First-principles data

r2SCAN run on AlGa3InP5 (R3m, rhombohedral) (remark: doubtful) finished: average electron effective mass = 0.32 mₑ